the reaction O3* → O2* + O* on Ir(211) by harmonic transition-state theory on r2SCAN+rVV10//rev-vdW-DF2 (remark: the same calculation in rev-vdW-DF2 missed its lab check on barriers; it probably has a faster way to split; no saddle, as the path falls straight to the products) -> base-10 logarithm of the per-site reverse rate constant in s⁻¹ at 300 °C and unit coverages -13.5, log10 of the reaction probability per gas-surface collision at 300 °C 0.0
amorphous In-Ga-Zn-O (In:Ga:Zn = 2:2:1), Ga atom (bonded to 4 O at 1.82 to 1.89 Å), quenched structure 3, no defects by HSE06 on r2SCAN geometries (remark: such values missed their lab check; a learned potential made the glass) -> quadrupole interaction constant C_Q of the ⁷¹Ga nucleus 12.3 MHz
SiClCH2CHCH2 on Co/Si-terminated CoSi(100) by rev-vdW-DF2 -> shortest C–Co bond length between adsorbate and surface 2.06 angstrom, shortest Si–Co bond length between adsorbate and surface 2.28 angstrom, shortest silicon-silicon bond from adsorbate to surface 2.65 angstrom, shortest Cl–Co bond length between adsorbate and surface 2.48 angstrom, d_max(C-C) within the adsorbate 1.50 angstrom, r(C–Si) within the adsorbate 1.93 angstrom
amorphous In-Ga-Zn-O (In:Ga:Zn = 1:3:2), Ga atom (bonded to 5 O; to 4 O without the defect; 3.31 Å from the defect) at an O vacancy (charge +2; the missing O was bonded to 1 In, 1 Ga and 1 Zn; nearest metals Zn at 2.4 Å, In at 2.5 Å, Ga at 2.8 Å, Zn at 3.1 Å and Zn at 3.3 Å) by r²SCAN (remark: not checked against measurements; a learned potential made the glass; without the cell's charged background, about 0.2 eV higher per unit of positive charge; with the core hole its sign may differ) -> initial-state ΔBE(Ga 1s) vs. the Ga mean in the defect-free film 0.27 eV, initial-state ΔBE(Ga 1s) vs. the same atom without the defect 0.11 eV
Nb(110) with 0.8 Cl per nm² on its terrace, etch step *NbCl3 + *Cl → NbCl4(g) (the Nb is an adatom, and takes Cl from the terrace), 1.23 nm² cell by RPBE//r2SCAN+rVV10 (remark: not checked against measurements; a higher saddle may lie on the way; the open-shell product is less sure) -> Ea,overall (largest rise from any state to a later one, incl. desorption) 3.52 eV
gallium mononitride (GaN) (P63mc), wurtzite phase, under pure shear stress on the (10-10) plane in the [0001] direction by HSE06 on r2SCAN geometries (remark: past the first instability in r2SCAN; on a coarse k-mesh that may miss the band edges) -> energy gap Eg at the strain of maximum r2SCAN stress 1.31 eV
dissociation of adsorbed HCO into adsorbed CO and H on W(110) by rev-vdW-DF2 (remark: not checked against measurements) -> ΔE of reaction with adsorbates at infinite separation -0.02 eV
a-InGaZnO4 model prepared by cooling at 270 K/ps, O atom (bonded to 1 Ga and 3 Zn; 2.67 Å from the defect) at interstitial H (charge +1; as a hydroxyl; nearest metals Zn at 2.5 Å, Zn at 2.5 Å, In at 2.7 Å, Ga at 3.0 Å and Ga at 3.0 Å) by LAK on r2SCAN geometries (remark: such values missed their lab check; a learned potential made the glass) -> electric quadrupole coupling constant C_Q of the O-17 nucleus -1.46 MHz
β1-AlCu3 by r²SCAN (remark: the lattice has imaginary phonons at 295 K in one or more functionals) -> a-axis lattice constant 5.781 angstrom; vs experimental value: a = 5.84 Å (DO_3)
clean Al(111), intact adsorbed ZrCl4, surface coverage 0.91 nm⁻² by r2SCAN on r2SCAN+rVV10 geometries -> work function (WF) of the surface with the adsorbed species 4.98 eV
one Sb atom on free-standing pristine monolayer 1H-MoSe2 by rev-vdW-DF2 on r2SCAN+rVV10 geometries (remark: not checked against measurements; assumes that the spin changes freely) -> penetration barrier through the sheet from the landing site 4.32 eV
gaseous ZrF4(OMe2), name: (dimethyl ether)tetrafluorozirconium by B2GP-PLYP-D3(BJ)//ωB97X-D3(BJ) (remark: not checked against measurements; the ion is at best metastable) -> VDE of the anion 1.02 eV
amorphous SiO2 with a surface OH density of 4.1 nm⁻², band of the symmetric Si-O stretch of OH bonded to Si (mixed with the motion of the slab's own bonds; one mode per cell) at the reacting site after the step O-H* + SiMe3Cl → O-SiMe3* + HCl, in-plane cell area of 1.5 nm² by rev-vdW-DF2 (remark: one small patch, and a learned potential made the glass; the product may have lower forms) -> average length of the bonds undergoing the stretching vibration 1.636 angstrom
gaseous InMe(dmae), name: (2-dimethylaminoethoxo)(methyl)indium by binary-encounter-Bethe (BEB) theory on Hartree-Fock orbitals with an ωB97M-V threshold (remark: not checked against measurements) -> Maxwellian EII rate coefficient at kT_e = 2 eV 1e-15 m³/s, Maxwellian EII rate coefficient at kT_e = 3 eV 5.5e-15 m³/s, Maxwellian EII rate coefficient at kT_e = 5 eV 2.9e-14 m³/s, Maxwellian EII rate coefficient at kT_e = 10 eV 1.4e-13 m³/s
protolytic elimination of HCl from RhCl(CO)2 + H2O2 to form Rh(OOH)(CO)2 in the gas phase by PBE0-D3(BJ)//ωB97X-D3(BJ) (remark: the same calculation in ωB97M-V missed its lab check on transition metals' reaction enthalpies) -> enthalpy of reaction at 298 K 20.3 kJ/mol
zinc blende aluminum monophosphide, arsenic-for-aluminum substitution, defect conc. 1E20/cm³, charge 0 by PBEsol (partly with r2SCAN force constants) + T-matrix and Boltzmann transport (remark: the same calculation in r2SCAN missed its lab check; from a small supercell, whose images affect the defect strongly) -> kL (T = 300 K, boundary scattering length 20 nm) 8.86 W m-1 K-1, kL (T = 300 K, boundary scattering length 100 nm) 15.7 W m-1 K-1, kL (T = 300 K, boundary scattering length 1000 nm) 23.3 W m-1 K-1
gas-phase protolysis Pt(MeCp)(CH3)3 + HI → Pt(CH3)3I + MeCpH, MeCpH: 1-methylcyclopentadiene by ωB97X-D3(BJ) -> activation entropy at 298 K and 1 bar relative to the separated reactants on the singlet surface -157.0 J/(mol K), ΔE_ZPE (singlet TS minus separated reactants) 2.7 kJ/mol
bare Ru(0001), reaction [C4H9S]* + Ru(EtCp)(dmpd) → dmpd* + [C4H9S]Ru(EtCp) (Ru(EtCp)(dmpd) = (2,4-dimethylpentadienyl)(ethylcyclopentadienyl)ruthenium) at a full inhibitor layer of butanethiol (bound by BuSH → C4H9S* + ½ H2; 5.7 per nm²), less one molecule per cell,, 1.57 nm² cell by rev-vdW-DF2//r2SCAN+rVV10 (remark: not checked against measurements; the separated products may be too high) -> reaction energy from the separated reactants to the separated products 3.38 eV
a-TiO2 (4.1 OH/nm²), reaction [C4H9O3P]H* + MoCl5 → [C4H9O3P]MoCl4* + HCl at a full inhibitor layer of butylphosphonic acid (bound by BuPO3H2 + OH* → PC4H10O3* + H2O; 3.4 per nm²), A = 1.46 nm² per cell by HSE06-D3(BJ)//r2SCAN+rVV10 (remark: not checked against measurements; one patch of a glass that a learned potential made) -> reaction energy from the separated reactants to the separated products 0.19 eV
first transition state in the aqueous cleavage of the Ti-O bond of Ti(OH)3-OSi(OH)3 (a cluster model of a silicate of Ti) by HCl, 3 further explicit waters, etchant at 1 mol/L, its parts already together, a path on which the metal first binds the new group; at this point: Ti-Cl forms by ωB97M-V/SMD//B3LYP-D4 -> Ti–O(leaving group) Wiberg bond index 0.79, IAO charge on the central Ti atom 1.47 e, net atomic charge of the leaving O from IAO population analysis -0.92 e, bond order (Wiberg) of the nascent Ti–Cl bond 0.22
TiI3(ads) → TiI2(ads) + I(ads) on TiSi(210) (Si termination, b < c < a setting) by harmonic transition-state theory on RPBE//rev-vdW-DF2 -> log10 kf(200 °C) in s⁻¹ 8.2, log10 kf(300 °C) in s⁻¹ 8.9, log10 kf(400 °C) in s⁻¹ 9.4, base-10 logarithm of the per-site reverse rate constant in s⁻¹ at 300 °C and unit coverages 12.7
beta-gallium sesquioxide (C2/m), oxygen divacancy, 3-fold Ga-coordinated O site (mean distance 1.87 Å) and 3-fold Ga-coordinated O site (mean distance 1.87 Å), total magnetic moment 1 μB for q = +1 and 0 μB for q = 0, metastable configuration for q = +1 by HSE06 + one-dimensional multiphonon theory (remark: one charge is never the lowest (negative U); the carrier changes its orbital on the way; the host also self-traps holes; from an extrapolated curve; depends on where the coupling is taken; such values missed their lab check badly, and real capture can be far faster) -> hole-capture cross section of the 0 charge state at 300 K, direct multiphonon process 1.2e-16 cm², hole-capture cross section of the 0 charge state at 150 K, direct multiphonon process 8.5e-17 cm², hole-capture cross section of the 0 charge state at 450 K, direct multiphonon process 1.7e-16 cm², hole trapping coefficient at 300 K via direct multiphonon emission, trap charge state 0 prior to capture 7.2e-10 cm³/s, thermal activation energy of σp near 300 K, hole capture by the defect in charge state 0 0.02 eV
a-HfO2 (6.7 OH/nm²), reaction O-H* + Hf(NMe2)4 → O-Hf(NMe2)3* + HNMe2 (Hf(NMe2)4 = tetrakis(dimethylamido)hafnium) at a full inhibitor layer of butanethiol (bound by BuSH + OH* → C4H9S* + H2O; 3.3 per nm²), in-plane cell area 1.19 nm², pressure of the gas 10 Pa by transition-state theory on HSE06-D3(BJ)//r2SCAN+rVV10 (remark: not checked against measurements; no saddle was found; one patch of a glass that a learned potential made; the products lie above the transition state; with estimated vibrations) -> log10 of the site-normalised net rate (s⁻¹) at 150 °C, parallel reactions not considered -2.4, log10 of the site-normalised net rate (s⁻¹) at 250 °C, parallel reactions not considered -3.4, log10 of the site-normalised net rate (s⁻¹) at 350 °C, parallel reactions not considered -4.0
single gas-phase pair of neutral Cl and Ag atoms, lowest electronic state found, classical scattering, repulsive part of the potential, vs. center-of-mass energy by scalar-relativistic MP2 (remark: not checked against measurements) -> momentum-transport cross section for collisions at 100 eV 3.81 Å², momentum-transport cross section for collisions at 300 eV 2.38 Å², momentum-transport cross section for collisions at 1000 eV 1.29 Å², momentum-transport cross section for collisions at 3000 eV 0.627 Å²